hafnium zirconate (HfZrO₄) (Cmmm, #65), cadmium dopant on a zirconium site by DD-RSH-CAM (remark: this charge state isn't settled) → Cd–O nearest-neighbour bond length for charge +2 2.11 Å, magnitude of the Cd displacement from its lattice site for defect charge +2 0.25 Å, Cd–O nearest-neighbour bond length for charge +1 2.08 Å, magnitude of the Cd displacement from its lattice site for defect charge +1 0.46 Å, Cd–O nearest-neighbour bond length for charge -1 2.22 Å, magnitude of the Cd displacement from its lattice site for defect charge -1 0.12 Å